First-principles data

## Hf₄O₂N₃ (#166)
r2SCAN results
net spin moment: 0.00 μB per atom

## LiAgCdSiO4 (I-4)
r²SCAN+rVV10 results
ρ: 5.46 g cm⁻³
E_compound − E_competing phases: 31 meV atom⁻¹
crystal binding energy relative to isolated atoms: 4.75 eV per atom

## WCoB (#62)
r2SCAN results
G: 215 GPa
Young's modulus: 536 GPa

## Mo₅SiAs₂ (#140), (101)-oriented surface
r2SCAN results
surface energy per unit area: 1.41 J/m²

## BaSc₆Te₈ (#10)
PBEsol results
net spin moment: 0.00 μB per atom

## Pd3Cu2 (P4/mmm)
r2SCAN results
ΔE_f: -0.09 eV per atom

## La2ZnO2Te2 (P42/nmc)
r2SCAN results
net spin moment: 0.00 μB per atom

## K2Hg3S4 (Pbcn)
r²SCAN+rVV10 results
G: 14 GPa
Young's modulus: 36 GPa

## Sc2ZnTe (Cmcm), (010) surface
r2SCAN results
work function Φ: 3.91 eV

## ZnS2 (Pnnm)
HSE06 results
cell volume per atom: 18.1 Å3/atom

## anatase (TiO₂), Heᵢ center
r2SCAN results
E_bind (single He interstitial): -1.16 eV
V(host + one He atom) − V(host): 2.6 Å^3
ΔM_tot of the cell on adding one He atom: 0.00 μB

## PdTi₃₉N₄₀ (#79), neutral V_N center, under nitrogen-rich conditions
r2SCAN results
energy of formation: 0.47 eV

## PdO2 (C2/m)
r²SCAN+rVV10 results
net spin moment: 0.00 μB per atom

## Ni₁₆CuSn₄PTeSe (#107)
r2SCAN results
ΔE_f: -0.21 eV per atom

## CdTe (#223)
r²SCAN+rVV10 results
net spin moment: 0.00 μB per atom

## YOF (Pnma), (001) surface
r2SCAN results
surface energy per unit area: 1.06 J/m²

## Sn₁₄Te₁₃S (#148)
HSEsol results
net spin moment: 0.00 μB per atom

## Nb₃B₂ (#127)
r2SCAN results
compression modulus: 245 GPa

## Ni3Al4O9 (P-1), (001) surface
r2SCAN results
ionisation energy: 5.07 eV

## SrTiV₂O₈ (#15), spin-unpolarized
r2SCAN results
ρ: 3.55 g cm⁻³
crystal binding energy relative to isolated atoms: 6.16 eV per atom

## Ni₂Mo₃O₁₁ (#2)
r²SCANh results
net spin moment: 0.00 μB per atom

## CaCu2O4 (I41/a), (001) surface
r²SCAN+U results
surface energy per unit area: 1.43 J/m²

## Cd₃TeS₂ (#43)
r²SCAN+rVV10 results
G: 15 GPa
Young's modulus: 42 GPa

## TiGeO₄ (#65)
r2SCAN results
cell volume per atom: 9.9 Å3/atom

## chalcopyrite CdSiP₂
r2SCAN results
ΔE_f: -0.29 eV per atom
experimental value: formation enthalpy -108.8 kJ/mol, or -0.2819 eV/atom

## Ru₅Si₄ (#62), (102)-oriented surface
r2SCAN results
surface energy per unit area: 2.21 J/m²

## ThTaMoO₆ (#7)
r²SCAN+U+rVV10 results
calculated minimum direct energy gap: 2.58 eV

## Hf₂Zr₂C₃Bi₂ (#164), (0001)-oriented surface
r2SCAN results
work function Φ: 4.18 eV

## Ni₂RuWRe₂O₁₂ (#65)
r2SCAN results
G: 97 GPa
Young's modulus: 253 GPa

## TlAsS3 (Immm), (110) surface
r²SCAN+rVV10 results
ionisation energy: 6.15 eV

## Ga₂Si₂O₇ (#12)
HSE06 results
cell volume per atom: 10.4 Å3/atom

## CuHf₃V₈O₂₄ (#2)
HSE06 results
remark: the magnetic order is undecided
net spin moment: 0.14 μB per atom